We ran HSE06 on r2SCAN geometries on an O atom (neighbours Ga at 1.83 Å (which has 4 O), Zn at 1.93 Å (3 O), Zn at 2.01 Å (4 O); 3.04 Å from the defect) at interstitial H (charge -1; as H on metal; nearest metals Zn at 1.7 Å, Zn at 1.7 Å, Ga at 2.8 Å, Zn at 3.4 Å and Ga at 3.5 Å) in InGaZnO4 in the amorphous phase (remark: such values missed their lab check; a learned potential made the glass; usually not the lowest form at this charge; includes a lasting rearrangement of the glass) and found that its ¹⁷O quadrupole coupling C_Q (eQV_zz/h) is 4.99 MHz and its quadrupolar asymmetry parameter ηQ is 0.64.